First-principles data

A molybdenum-for-hafnium substitution (Mo<sub>Hf</sub>) in m-hafnium oxide (net spin 1 μB at charge -3 and 0 μB at charge -4, in a metastable form at charge -3) was studied in DFT (r2SCAN) (remark: one charge is never the lowest (negative U); one charge would lose its carrier to a band; such values missed their lab check), where its relaxation energy (charge -3, from the geometry of charge -4) equals 0.86 eV, its Huang Rhys factor (charge -3, from the geometry of charge -4) equals 27, its effective phonon energy (charge -3, along the -3/-4 configuration coordinate) equals 25 meV, its relaxation energy (charge -4, from the geometry of charge -3) equals 0.77 eV, its Huang Rhys factor (charge -4, from the geometry of charge -3) equals 22 and its effective phonon energy (charge -4, along the -3/-4 configuration coordinate) equals 26 meV.
Within hybrid DFT (HSE06), a vacancy of N next to a vacancy of Si in β-Si3N4 (P63/m) (on the N site with 3 Si neighbours at a mean 1.74 Å, net spin 1 μB at charge 0 and 0 μB at charge -1, in a metastable form at charge 0) (remark: such values missed their lab check) is found to have a relaxation energy (charge 0, from the geometry of charge -1) of 0.79 eV, a Huang Rhys factor (charge 0, from the geometry of charge -1) of 9.5, an effective phonon energy (charge 0, along the 0/-1 configuration coordinate) of 74 meV, a relaxation energy (charge -1, from the geometry of charge 0) of 0.90 eV, a Huang Rhys factor (charge -1, from the geometry of charge 0) of 10 and an effective phonon energy (charge -1, along the 0/-1 configuration coordinate) of 83 meV.
The hydrogen–gallium complex (H<sub>i</sub>–Ga<sub>Si</sub>) in alpha-quartz silica (net spin 0 μB at charge 0 and 1 μB at charge -1) was studied in hybrid DFT (HSE06) (remark: it has rearranged away from the named sites; one charge is never the lowest (negative U); such values missed their lab check), where its relaxation energy (charge 0, from the geometry of charge -1) equals 2.76 eV.